Calculated properties

crystal  space group  system  functional  remark  result
orthorhombic Sc₂HfN  Immm  (001) plane strained biaxially by -2.4%  r2SCAN meta-GGA  -  volume 18 Å³/atom
monoclinic MgHg₅SSe₅  Cm  -  SevenNet-0 (machine-learned potential)  -  volume 27 Å³/atom
monoclinic ordered Cd₀.₇₅Hg₀.₂₅Te  Pm  -  r2SCAN meta-GGA  -  lowest optical phonon at the zone centre (negative if imaginary) 20.52 cm⁻¹
rhombohedral LuIn₃GaN₅  R3m  -  SOGGA  doubtful: the gap is so narrow that the bands may be inverted  hole mass (harmonic mean over directions) 0.472 m_e
cubic NiSc  Pm3̄m  -  BEEF-vdW  -  density of states within about 0.4 eV of the Fermi level 0.719 states/eV per atom
L10 CoPt  P4/mmm  -  DFT-LDA  without LO-TO splitting  highest zone-center phonon 234 cm-1
trigonal Al₂BPAs₂  P3m1  -  HSE06 hybrid DFT  -  calculated band gap 1.1 eV
rhombohedral ordered InP₀.₂₅Sb₀.₇₅  R3m  -  HSE06 hybrid DFT  -  calculated band gap 0.0 eV
Mg6SeTe5  R3  -  PET-OMat-S (machine-learned potential)  without LO-TO splitting  highest zone-center phonon 268 cm-1
orthorhombic In₆As₅Sb  Pmm2  -  PET-OMat-S+D3(BJ) (machine-learned potential)  -  shear modulus (Hill average) 23.25 GPa; Young's modulus (Hill average) 60.52 GPa; Poisson's ratio (Hill average) 0.302; Vickers hardness (empirical estimate) 3.510 GPa; longitudinal speed of sound in a polycrystal 3.845 km/s; transverse speed of sound in a polycrystal 2.049 km/s
hexagonal Mo₃Rh₂Co  P6̄m2  -  mBEEF  -  magnetic moment 0.2 μB/atom
rhombohedral Cs₂H₆GeO₆  R3̄  -  optPBE-vdW  -  volume 13 Å³/atom
CsCdP  P-6m2  -  DFT (PBEsol)  doubtful: the gap is so narrow that the bands may be inverted  electron effective mass 0.05 m_e
cubic Sr₆SnSiNF  F4̄3m  -  r2SCAN meta-GGA  doubtful: the gap is so narrow that the bands may be inverted  electron effective mass 0.06 m_e
rhombohedral zinc silicon nitride  R3̄m  under 6 GPa  DFT (PBEsol)  doubtful  lattice thermal conductivity along the c axis at 300 K 7.861 W/(m K)
In2NP  P3m1  +1.5% biaxial strain in the (0001) plane  SevenNet-0+D3(BJ) (machine-learned potential)  -  lowest optical phonon at the zone centre (negative if imaginary) 26.85 cm⁻¹